First-principles data

Crystal; System; Functional; Remark; ²H NMR quadrupolar coupling parameter C_Q [MHz]; Quadrupolar asymmetry
amorphous indium gallium zinc oxide with an atomic ratio of In:Ga:Zn = 1:1:4; "H atom (of a hydroxyl; nearest O at 0.982 and 1.81 Å; its O has Zn at 1.99 Å (which has 4 O), In at 2.17 Å (6 O), Ga at 2.27 Å (5 O)) at interstitial H (charge +1; as a hydroxyl; nearest metals Zn at 2.3 Å, Ga at 2.6 Å, Ga at 2.7 Å, In at 2.9 Å and Zn at 2.9 Å)"; r2SCAN; "such values missed their lab check, which had only other elements; a learned potential made the glass"; 0.243; 0.01